DFT results

Task: estimate the PBEsol result for KNaUCl6 [#8].
Answer: volumetric mass density 3.163 g/cm^3, nearest-neighbor distance averaged over all atoms 2.667 Å, lattice parameter a 12.49 Å, unit cell dimension b 7.306 Å, cell length c 7.080 Å and angle between the a and c axes of the conventional cell 123.6 degrees

Task: estimate the r2SCAN result for VMoB2 [#38].
Answer: volumetric mass density 7.228 g/cm^3, nearest-neighbor distance averaged over all atoms 2.047 Å, lattice parameter a 3.024 Å, unit cell dimension b 3.102 Å, cell length c 8.252 Å and average nearest-neighbor distance at the 6-coordinate V site 2.266 Å

Q: What does r2SCAN give for Pb4S3 [#166]?
A: The volumetric mass density is 8.009 g/cm^3, the nearest-neighbor distance averaged over all atoms is 2.928 Å, the lattice parameter a is 4.013 Å, the cell length c is 41.25 Å and the mean first-shell distance ⟨R⟩ for the Pb site is 2.955 Å.

Q: What does r2SCAN give for Zr2NiRu [#26]?
A: The volumetric mass density is 8.228 g/cm^3, the nearest-neighbor distance averaged over all atoms is 2.593 Å, the lattice parameter a is 4.347 Å, the unit cell dimension b is 5.151 Å, the cell length c is 6.169 Å and the average nearest-neighbor distance at the 9-coordinate Ru site is 2.765 Å.

Q: What does r2SCAN give for Ta3TiC2Si2 [P3m1]?
A: The volumetric mass density is 10.32 g/cm^3, the nearest-neighbor distance averaged over all atoms is 2.294 Å, the lattice parameter a is 3.159 Å, the cell length c is 12.48 Å and the average nearest-neighbor distance at the 6-coordinate Si site is 2.650 Å.

Q: What does PBEsol give for Sr2MgGeN [P21/m]?
A: The volumetric mass density is 4.091 g/cm^3, the nearest-neighbor distance averaged over all atoms is 2.391 Å, the lattice parameter a is 7.630 Å, the unit cell dimension b is 3.806 Å, the cell length c is 8.378 Å and the angle between the a and c axes of the conventional cell is 107.3 degrees.

Task: estimate the r2SCAN result for HfVMo2N2 [#38].
Answer: volumetric mass density 9.884 g/cm^3, nearest-neighbor distance averaged over all atoms 2.004 Å, lattice parameter a 3.012 Å, unit cell dimension b 7.138 Å, cell length c 7.022 Å and average nearest-neighbor distance at the 3-coordinate Hf site 2.224 Å

Task: estimate the r2SCAN result for Nb3C2 [P4/mbm].
Answer: volumetric mass density 8.292 g/cm^3, nearest-neighbor distance averaged over all atoms 2.317 Å, lattice parameter a 6.179 Å, cell length c 3.176 Å and mean first-shell distance ⟨R⟩ for the C site 2.309 Å

Q: What does r2SCAN give for Ir3PbB [R-3m]?
A: The volumetric mass density is 17.60 g/cm^3, the nearest-neighbor distance averaged over all atoms is 2.310 Å, the lattice parameter a is 5.710 Å, the cell length c is 15.93 Å and the average nearest-neighbor distance at the 10-coordinate Pb site is 2.893 Å.

Task: estimate the r2SCAN result for NiAuCuIn [P42/mmc].
Answer: volumetric mass density 12.18 g/cm^3 and nearest-neighbor distance averaged over all atoms 2.684 Å

Q: What does HSE06 give for CuAl3P2S2 [#115]?
A: The volumetric mass density is 2.866 g/cm^3, the nearest-neighbor distance averaged over all atoms is 2.323 Å, the lattice parameter a is 3.809 Å, the cell length c is 10.80 Å and the average nearest-neighbor distance at the 4-coordinate S site is 2.316 Å.

Q: What does PBEsol give for AgMnTiTe4 [#74]?
A: The volumetric mass density is 6.462 g/cm^3, the nearest-neighbor distance averaged over all atoms is 2.692 Å, the lattice parameter a is 7.834 Å, the unit cell dimension b is 8.231 Å, the cell length c is 11.49 Å and the average nearest-neighbor distance at the 4-coordinate Te site is 2.723 Å.